At the LAK on r2SCAN geometries level, an O atom (bonded to 3 In and 1 Ga; 3.69 Å from the defect) at interstitial H (charge -1; as a hydroxyl; nearest metals Ga at 2.6 Å, In at 2.7 Å, In at 2.7 Å, Zn at 2.8 Å and Zn at 2.8 Å) in amorphous multicomponent oxide with In, Ga and Zn cations in a mole ratio of 3:1:2 (remark: such values missed their lab check; a learned potential made the glass; metals trap two of the electrons, and in HSE06 such forms are almost never as stable as charge +1; includes a lasting rearrangement of the glass) shows a quadrupole coupling C_Q of ¹⁷O of 2.26 MHz.
At the r²SCAN level, an H atom (neighbours Ga at 1.63 Å (which has 4 O), In at 2.03 Å (4 O); nearest O at 2.55 and 2.55 Å) at an O vacancy holding one H (charge 0; as H on metal; the missing O was bonded to 1 In and 2 Ga; nearest metals Ga at 1.8 Å, In at 2.2 Å, Ga at 2.3 Å, Ga at 3.3 Å and Ga at 3.7 Å) in amorphous In-Ga oxide (In:Ga = 1:2) (remark: not checked against measurements; a learned potential made the glass; this form is never the stable one in HSE06) shows an isotropic ¹H hyperfine coupling of 20 MHz, a principal ¹H hyperfine value (smallest in size) of 17.5 MHz, a principal ¹H hyperfine value (middle in size) of 18.6 MHz and a principal ¹H hyperfine value (largest in size) of 24.0 MHz.
According to LDA, a bilayer of HfSSe (Se-Hf-S from the bottom) on HfSSe (S-Hf-Se from the bottom) in AbC BcA stacking (stacking notation starts at the bottom, capitals mark anions) (remark: not checked against measurements) has a valence band maximum relative to the vacuum above of -5.731 eV and a conduction band minimum relative to the vacuum above of -5.360 eV.
According to r2SCAN+rVV10, the reaction GaCl3(PEt3)2* + 3 H* (on O) → Ga vacancy holding 3 H + GaCl3(PEt3)2(g) at a top Ga atom (originally bonded to 3 O) on clean (010) facet of β-Ga2O3 (surface unit cell of 1.37 nm²) (remark: not checked against measurements; a state may be metastable; crowded by its periodic images; the surface is metastable, as it has a lower form) has a desorption energy of the etch product of 3.07 eV.